Within r2SCAN+rVV10//rev-vdW-DF2, the reaction Hf(MeCp)* → Hf(cyclo[C(CH2)CHCHCHCH])* + H* on Si-terminated HfSi(210) (axes b < c < a) (remark: the same calculation in rev-vdW-DF2 missed its lab check; the barrier may be too low, as DFT didn't follow the whole path) is found to have an activation barrier from the adsorbed reactant of 0.73 eV.

Within DFT (r2SCAN), GaSb (space group F-43m) (in biaxial tension in (100), equal strains in the plane, free along its normal) is found to have a volume change (at 0.8% biaxial strain) of 0.9 %, a volume change (at 2% biaxial strain) of 2.3 %, a volume change (at 4% biaxial strain) of 4.4 %, a volume change (at 6% biaxial strain) of 6.4 %, a volume change (at 8% biaxial strain) of 8.2 % and a volume change (at 10% biaxial strain) of 9.6 %.

Pd at the Σ11 (332) symmetric tilt grain boundary about [1-10] in bcc Mo (one solute atom per 0.93 nm²) was studied in DFT-PBEsol (remark: the same calculation in r2SCAN missed its lab check), where its segregation energy from a substitutional site in bulk Mo (negative if bound) (most stable site) equals -1.37 eV.

polar orthorhombic (Pca21) ZrO2 (clamped to the polar phase's (011) plane at -1% biaxial strain, in its own lowest orientation) was studied in r2SCAN+rVV10 (remark: not checked against measurements), where its computed band gap equals 4.43 eV.

Within ωB97M-V/SMD//B3LYP-D4 with no outer waters, [Cr(CH3N5)2(OH)2(H2O)2]⁺(aq) (octahedral, quartet, ligand bound by 2 ring N, protonated at ring N ×2; ligand, in any protonation state: 5-aminotetrazolate) is found to have a HOMO energy of -9.495 eV, a LUMO energy (may be a diffuse state) of 0.611 eV, a continuum solvation energy of -324.1 kJ/mol and a dipole moment (about the center of mass) of 14.62 D.

Within r2SCAN ΔSCF on r2SCAN+rVV10 geometries, a Cl atom (bonded to Si) of intact adsorbed Si(nPr)Cl3 on clean W(110) surface (coverage 0.88 per nm²) (remark: its lab check passed, but had no case like this; at best metastable, as a reacted form is lower; a charge-transfer final state, so the main line may lie higher) is found to have a core-level Cl 2p3/2 binding energy (from the Fermi level, calibrated to one measured line) of 200.72 eV.

SiMe2(NMe2)2 adsorbed on bare InP(110) (coverage 0.68 per nm², intact) was studied in r2SCAN+rVV10 (remark: this method missed its lab check), where its adsorption energy (negative if bound) equals -1.22 eV.

A Ga atom (neighbours O at 1.83, 1.85 and 1.88 Å; H at 1.63 Å; nearest metal Zn at 2.96 Å; 1.63 Å from the defect) at an O vacancy holding two H (charge +2; as one H on metal and a hydroxyl; the missing O was bonded to 1 In, 1 Ga and 2 Zn; nearest metals Ga at 1.9 Å, Zn at 2.0 Å, In at 2.6 Å, Ga at 3.3 Å and Zn at 3.5 Å) in amorphous In-Ga-Zn oxide (In:Ga:Zn = 1:1:4) was studied in LAK ΔSCF on r2SCAN geometries (remark: not checked against measurements; a learned potential made the glass; the structure isn't a minimum in HSE06; without the cell's charged background, about 0.2 eV higher per unit of positive charge), where its core-level Ga 2p binding-energy shift (relative to its element's mean in the defect-free film) equals 0.43 eV.

Within DFT (r2SCAN), the Ti–P complex (Ti_Hf–P_Si) in hafnon (hafnium orthosilicate) (charge +1, C2v symmetry, atom: the defect's P, with 4 O as neighbours) is found to have an on-site force constant (stiffest axis, with all other atoms held) of 72.3 eV/Å², an on-site force constant (middle axis, with all other atoms held) of 58.6 eV/Å² and an on-site force constant (softest axis, with all other atoms held) of 53.9 eV/Å².

An O atom (bonded to 1 Ga and 2 Zn; 2.74 Å from the defect) at interstitial H (charge +1; as a hydroxyl; nearest metals Ga at 2.4 Å, Zn at 2.5 Å, Ga at 2.6 Å, Zn at 3.1 Å and Zn at 3.1 Å) in amorphous Ga-Zn-O with Ga:Zn = 1:1 was studied in DFT (r2SCAN) (remark: such values missed their lab check; a learned potential made the glass; includes a lasting rearrangement of the glass), where its quadrupole coupling C_Q of ¹⁷O equals 4.54 MHz and its field-gradient asymmetry η equals 0.52.

IrF6 adsorbed on Si-terminated IrSi(011) (axes b < a < c) precovered with 7.6 I per nm² (1.57 nm² cell) was studied in rev-vdW-DF2 (remark: the layer rearranges into a higher form than its reference, and a lower one may exist), where its shortest bond from adsorbate F to surface Si equals 1.70 Å and its longest Ir-F bond length within the adsorbate equals 2.20 Å.

Within G0W0@ωB97X-D3(BJ)//ωB97X-D3(BJ), gaseous Hf(NMe2)3(NEtMe) (name: tris(dimethylamido)(ethylmethylamido)hafnium) (remark: not checked against measurements) is found to have a binding energy of occupied level 7 (counted from the highest, with levels of like energy grouped) of 12.5 eV, a binding energy of occupied level 8 (counted from the highest, with levels of like energy grouped) of 12.8 eV, a binding energy of occupied level 9 (counted from the highest, with levels of like energy grouped) of 13.2 eV, a binding energy of occupied level 10 (counted from the highest, with levels of like energy grouped) of 13.5 eV, a binding energy of occupied level 11 (counted from the highest, with levels of like energy grouped) of 14.3 eV and a binding energy of occupied level 12 (counted from the highest, with levels of like energy grouped) of 14.7 eV.

monoclinic (P21/c) HfO2 with Ba on 6.25% of the cation sites and Ta on 12.5% of the cation sites (stress-free, one quasi-random Hf26Ta4Ba2O64 cell) was studied in hybrid DFT (HSE06) (remark: not checked against measurements), where its shortest edge of the pseudocubic cell equals 5.149 Å, its middle edge of the pseudocubic cell equals 5.200 Å and its longest edge of the pseudocubic cell equals 5.417 Å.

Within hybrid DFT (HSE06), interstitial H near the interface of pseudomorphic Al0.5Ga0.5N on GaN(0001) (0.1 Å into the Al0.5Ga0.5N from interface 2, the N face, (000-1), of GaN against Al0.5Ga0.5N, bonded to 1 Ga + 1 N at charge +1, bonded to 2 Al + 1 Ga at charge -1) (remark: one site in one model; shallow levels aren't counted) is found to have a stable charge with the Fermi level at the VBM of GaN of 1 e and a stable charge with the Fermi level at the CBM of GaN of -1 e.

Interstitial Fe diffusion in anatase titania (path: the lowest for long-range travel, charge +3) was studied in DFT (r2SCAN) (remark: the supercell may bias an open shell's anisotropy; not checked against measurements), where its migration barrier at a hydrostatic volume change of -1.5% equals 0.796 eV, its migration barrier at a hydrostatic volume change of +1.5% equals 0.776 eV, its migration barrier at -2% biaxial strain in the (001) plane equals 0.675 eV, its migration barrier at +2% biaxial strain in the (001) plane equals 0.914 eV, its migration barrier at -1% strain under uniaxial stress along [100] in the most favourable orientation equals 0.717 eV and its migration barrier at +1% strain under uniaxial stress along [100] in the most favourable orientation equals 0.774 eV.

Within DD-r2SCAN, vanadium (V, which isn't a vacancy) on Ge's site in rutile GeO2 (space group P42/mnm) (in its lowest form at each charge) (remark: not checked against measurements) is found to have a transition level above valence band (+1/0) of 1.06 eV, a pressure coefficient of the transition level's height above the valence band (+1/0) of 2 meV/GPa and a pressure coefficient of the transition level's depth below the conduction band (+1/0) of 50 meV/GPa.

Within DFT (LDA), rock-salt (B1) MgO in which 2 Mg are replaced by Ge and 2 Mg are removed, per 16 formula units (lowest arrangement found, stress-free, space group P4/mmm, pseudocubic axes a ≤ b ≤ c, single domain at 0 K and fixed strain) (remark: not checked against measurements; functionals disagree on whether it's polar; r2SCAN+rVV10 misses the rise in permittivity seen in real (Be,Mg)O films) is found to have a permittivity between fields of ±1 MV/cm (along a) of 52.3, a polarization induced by 1 MV/cm (along a) of 4.54 μC/cm² and an energy density stored at 1 MV/cm (along a) of 1.56 J/cm³.

Within ωB97M-V//ωB97X-D3(BJ), the gas-phase reaction SiH2I2 + H2O2 → SiHI2OOH + H2 is found to have a Eckart tunneling factor at the highest transition state (100 °C) of 4.4, a Eckart tunneling factor at the highest transition state (200 °C) of 2.3, a Eckart tunneling factor at the highest transition state (300 °C) of 1.7 and a Eckart tunneling factor at the highest transition state (400 °C) of 1.5.

Within PBEsol ΔSCF on r2SCAN+rVV10 geometries, an O atom (in a molecule with no bond to the surface; bonded to S; one of 2 alike) of intact adsorbed MeSO3H on amorphous HfO2 with 6.7 OH per nm² (coverage 0.84 per nm²) (remark: not checked against measurements; one small patch, and a learned potential made the glass; at best metastable, as a reacted form is lower) is found to have a core-level O 1s binding-energy shift (relative to O bonded to S in gaseous MeSO3H) of -1.73 eV.

Within ωB97M-V/SMD//B3LYP-D4 with 12 explicit outer waters, the reaction [Sr(NH2OH)(H2O)7]²⁺ ⇌ [Sr(NH2OH)(OH)(H2O)6]⁺ + H⁺ in aqueous solution (ligand, in any protonation state: hydroxylamine) (remark: this method missed its lab check; the method's mean absolute error on like measurements is 1.6 log units) is found to have a pKa at 25 °C of 14.0 and a standard Gibbs energy of reaction at 25 °C of 79.9 kJ/mol.

Within HISS, O interstitial near the amorphous HfO2/amorphous Al2O3 interface (5.5 Å into the amorphous Al2O3 from interface 1, bonded to 1 Al + 1 O at charge +1, bonded to 3 Al at charge -2) (remark: one site in one model; shallow levels aren't counted) is found to have a stable charge with the Fermi level at the VBM of amorphous HfO2 of 1 e and a stable charge with the Fermi level at the CBM of amorphous HfO2 of -2 e.

Within RPBE, the vacancy–O complex (V_Al–O_i) in Al3Ni (space group Pnma) (vacancy on the 4c Al site) (remark: not checked against measurements; a lower pair with a displaced host atom isn't counted) is found to have a formation energy relative to that of O's most stable site (extreme Al-rich limit, where a native defect costs no energy) of 2.18 eV, a formation energy relative to that of O's most stable site (extreme Ni-rich limit, where a native defect costs no energy) of 0.83 eV and a formation energy relative to that of O's most stable site (chemical potentials midway between their two extremes) of 1.11 eV.

An In atom (with a share of the trapped electrons; neighbours O at 2.15, 2.18 and 2.33 Å; nearest metal In at 3.02 Å; 4.11 Å from the defect) at an O vacancy holding one H (charge -1; as H on metal; the missing O was bonded to 1 In, 1 Ga and 2 Zn; nearest metals Ga at 1.8 Å, Zn at 2.1 Å, In at 2.4 Å, Zn at 2.7 Å and Ga at 3.2 Å) in a-In–Ga–Zn–O with cation ratio In:Ga:Zn = 3:2:1 was studied in r2SCAN ΔSCF (remark: not checked against measurements; a learned potential made the glass; it may ionize in a larger cell; metals trap two of the electrons, and in HSE06 such forms are almost never as stable as charge +1; without the cell's charged background, about 0.2 eV higher per unit of positive charge), where its core-level In 3d binding-energy shift (relative to its element's mean in the defect-free film) equals -0.72 eV.

Within BEEF-vdW on rev-vdW-DF2 geometries, an ordered monolayer of the silanetriol C18H40O3Si (O-H* + R-Si(OH)3 → O-Si(OH)2R* + H2O, R = octadecyl) on Si(111), with one OH on each top Si atom (3.13 molecules per nm², 2 per cell) (remark: not checked against measurements; the silanes aren't cross-linked) is found to have a reaction energy per molecule (from the uncoated surface and the gas, negative if favourable) of -1.80 eV.

Within r2SCAN on HSE06 geometries, a Cd atom occupying a Si lattice site (Cd_Si) in alpha-quartz silicon dioxide (space group P3_221) (charge +1, spin 3/2, about C1 symmetry, nucleus: O with 2 Si at 1.61 to 1.63 Å, 5.04 Å from the atom with the most spin) (remark: a lower, rearranged state exists; in a test radical the isotropic part was over 25% off the all-electron value) is found to have an isotropic ¹⁷O hyperfine coupling a of -4.46 MHz and an axial ¹⁷O hyperfine coupling b (A∥ = a + 2b) of -7.31 MHz.

Within DFT (r2SCAN), P trapped at a vacancy of Ti in TiSi (space group Pnma) (P next to 2 Si and 6 Ti, one Si atom moved from its own site to a site of Ti) (remark: rough, from a coarse k-mesh) is found to have a relaxation volume of 0.7 Å³.

Within r2SCAN on HSE06 geometries, the Zn–Hf complex (Zn_Ga–Hf_Ga) in β-gallia (space group C2/m) (charge +1, spin 1/2, on the Ga site with 4 O at a mean 1.84 Å and the Ga site with 6 O at a mean 2.00 Å, about C1 symmetry, nucleus: Ga with 4 O at 1.83 to 1.88 Å, 3.26 Å from the atom with the most spin) (remark: the isotropic part lacks core polarization; in a test radical the isotropic part was over 25% off the all-electron value) is found to have an isotropic ⁶⁹Ga hyperfine coupling a of -36.0 MHz and an axial ⁶⁹Ga hyperfine coupling b (A∥ = a + 2b) of 0.70 MHz.

GaAlAs2:O (P-4m2, [O] = 3.4×10²⁰ cm⁻³, 1.56% of As sites) (ordered alloy, periodic array of neutral dopants, at the undoped r2SCAN lattice, site symmetry mm2, no spin-orbit coupling) was studied in DFT (r2SCAN) (remark: not checked against measurements; another form is close in energy, and other methods may prefer it), where its share of the conduction band edge on O equals 0.2 % and its spin splitting of the conduction band edge (minority minus majority) equals 0.034 eV.

the reaction Cu(hfac)(cod)(g) + AlH3(N(CH3)3)(g) → Cu(s) + AlH2(hfac)(g) + cod(g) + N(CH3)3(g) + 1/2 H2(g) (cod: 1,5-cyclooctadiene, hfac: hexafluoroacetylacetonate) was studied in rev-vdW-DF2 (remark: this method missed its lab check, putting depositions too far uphill), where its electronic reaction energy equals -0.96 eV, its reaction free energy with each gas at 1 bar (200 °C) equals -2.12 eV, its reaction free energy with each gas at 1 bar (300 °C) equals -2.35 eV and its reaction free energy with each gas at 1 bar (400 °C) equals -2.57 eV.

Within harmonic transition-state theory on RPBE//rev-vdW-DF2, the reaction ScCp3* + H* → ScCp2* + CpH* on Sc/Si-terminated ScSi(010) (axes c < a < b) (remark: an adsorbate's ring lies on the surface, and has nearly left its metal; the barrier may be far too high, as the path may not begin at the reactant's lowest pose; only an estimate, as no saddle converged) is found to have a log10 of the forward rate constant in s⁻¹ (200 °C, per site at unit coverages) of 3.3, a log10 of the forward rate constant in s⁻¹ (300 °C, per site at unit coverages) of 5.1 and a log10 of the forward rate constant in s⁻¹ (400 °C, per site at unit coverages) of 6.4.

Within HSE06 on r2SCAN geometries, an H atom (of a hydroxyl; nearest O at 0.970 and 2.28 Å; its O has Zn at 2.03 Å (which has 4 O), Ga at 2.04 Å (5 O), Zn at 2.15 Å (4 O)) at interstitial H (charge -1; as a hydroxyl; nearest metals Ga at 2.4 Å, Zn at 2.4 Å, Zn at 2.5 Å, Ga at 3.0 Å and Ga at 3.4 Å) in amorphous Ga-Zn oxide (Ga:Zn = 2:1) (remark: such values missed their lab check, which had only other elements; a learned potential made the glass; metals trap two of the electrons; includes a lasting rearrangement of the glass) is found to have a quadrupole coupling C_Q of ²H of 0.290 MHz and a field-gradient asymmetry η of 0.04.

Within LAK on r2SCAN geometries, a Ga atom (bonded to 5 O; 3.75 Å from the defect) at an O vacancy with one H 3.0 Å away (charge +1; as H on metal; the missing O was bonded to 2 In and 2 Ga; the metals nearest to the vacant site are In at 2.2 Å, Ga at 2.4 Å, Ga at 2.4 Å, In at 2.8 Å and Ga at 3.4 Å) in amorphous In-Ga-O with In:Ga = 1:1 (remark: such values missed their lab check; a learned potential made the glass) is found to have a quadrupole coupling C_Q of ⁷¹Ga of 12.9 MHz.